Computed values

HSE06@PBE predicts that neutral C_i in CsNC [Amm2] (simulation box of 36 atoms) has a calculated maximum gap around the Fermi energy of 3.596 eV and a calculated HOMO-LUMO gap of 3.596 eV.
WC predicts that BaPbZrSnO6 [F-43m] has a volume per atom of 14.0 Å³/atom.
PW91 predicts that alpha-Ti [P63/mmc] has a mean density of states in a window of roughly ±0.2 eV centred on EF of 1.051 states/eV per atom and an average band velocity magnitude at EF of 2.790 10⁵ m/s.
PBE predicts that neutral O_i in zirconium monoarsenide (ZrAs) [Fm-3m] (simulation box of 32 atoms) has a mean density of states in a window of roughly ±0.4 eV centred on EF of 0.544 states/eV per atom.
PBEsol gives neutral Sn_i in ordered SnSe0.5Te0.5 [R-3m] (simulation box of 28 atoms) a largest displacement magnitude among host-lattice atoms of 0.919 Å.
PBE predicts that the (100) surface of CeNi2SiGe [I4mm] (4.1 Å film) has a specific surface energy of 1.44 J/m².
PBE+D3(BJ) predicts that neutral Sn_Pt in Sn2PtS6 [P-3m1] (simulation box of 36 atoms) has a mean outward relaxation of the nearest neighbours around the defect of 0.164 Å and a largest displacement magnitude among host-lattice atoms of 0.165 Å.
r2SCAN predicts that ordered TaAs0.5P0.5(11-20) surface [P-6m2] (film thickness 8.3 Å) has a mean density of states in a window of roughly ±0.2 eV centred on EF of 0.350 states/eV per atom.
PBE gives Pd substituting for Ni in PtNiSi2 [Pmn21] (1 in 8) a lattice constant a of 3.530 Å, a cell length b of 5.425 Å, a c of 5.871 Å, an avg. dopant–NN distance (10 neighbors) of 2.667 Å and a change in average atomic volume of 1.231 %.
PBE gives Ta_Mo in 2H-molybdenum(IV) sulfide [P6_3/mmc] (substitution level 1/8) (remark: doubtful: it includes the strain energy of another functional's geometry) a ΔE_sub of -0.39 eV.
PBE predicts that orthorhombic platinum monosilicide(1 0 0) surface (film thickness 11.3 Å) has an average nearest-neighbor distance of 2.407 Å, a slab thickness between the outermost nuclei of 10.31 Å and a closest atom–atom distance of 2.360 Å.
PBEsol predicts that NbW2Mo3 [C2/m] has a mean density of states in a window of roughly ±0.2 eV centred on EF of 0.480 states/eV per atom.